DFT results

r2SCAN+rVV10 predicts that P63/mmc Mg(0001) on P63/mmc Ti2AlC(0001) has a work of interfacial separation of 2.63 J m⁻², a shortest film–substrate distance of 2.83 Å and a Φ(Mg) − Φ(Ti2AlC) of -0.930 eV.
r2SCAN+rVV10 predicts that Ibam SiSe2(110) on Pm-3m KNiF3(100) has a work of interfacial separation of 0.296 J m⁻², a shortest film–substrate distance of 2.66 Å and an interface dipole of -0.492 eV.
r2SCAN+rVV10 gives a Fm-3m Ca(111)/C2/m Lu2Si2O7(110) stack (remark: this method failed a lab check: work of separation) a work of interfacial separation of 1.08 J m⁻².
r2SCAN+rVV10 with HSE06 band edges gives a P2/c YTaO4(11-1)/I4/mcm SrS2(100) heterostructure a ΔEv (YTaO4 relative to SrS2) of -3.53 eV and a ΔEc (YTaO4 relative to SrS2) of -0.277 eV.
r2SCAN+rVV10 gives Cmcm NbB(001) on Fm-3m TiN(100), fit 2 a work of interfacial separation of 2.81 J m⁻², a shortest film–substrate distance of 2.18 Å and a Φ(NbB) − Φ(TiN) of 0.694 eV.
r2SCAN+rVV10 with HSE06 band edges gives a P-4m2 InGaSb2(100) [zincblende (110)]/F-43m AlP(110) heterostructure a ΔEv (InGaSb2 relative to AlP) of 1.20 eV and a ΔEc (InGaSb2 relative to AlP) of -0.955 eV.
HSE06 with r2SCAN's spin-orbit shift gives a PtSeTe/HfNBr heterobilayer a theoretical Eg(HfNBr) of 2.97 eV and a theoretical Eg(PtSeTe) of 1.13 eV.
r2SCAN+rVV10 gives a Pnma Sb2S3(101)/Fd-3m Si(110) stack, lattice match 3 a work of interfacial separation of 1.39 J m⁻², a shortest film–substrate distance of 2.15 Å and an interface dipole of 0.526 eV.
r2SCAN+rVV10 with HSE06 band edges gives an I-4 BAsO4(100)/I4/mmm Ca4P2O(001) heterostructure a ΔEv (BAsO4 relative to Ca4P2O) of -6.04 eV and a ΔEc (BAsO4 relative to Ca4P2O) of -1.34 eV.
r2SCAN+rVV10 gives a R-3m KBiS2(11-20)/R-3m YOF(0001) stack a work of interfacial separation of 0.325 J m⁻², a shortest film–substrate distance of 2.51 Å and an interface dipole of -0.383 eV.
derived from HSE06 and from an estimate of the branch point (r2SCAN) predicts that BaZnO2 (space group P3121) has a shifted charge neutrality level (CNL) above the VBM of 2.739 eV.
r2SCAN+rVV10 predicts that a Fm-3m Au(111)/P42/mnm MoO2(101) stack has a work of interfacial separation of 1.47 J m⁻² and a shortest film–substrate distance of 2.85 Å.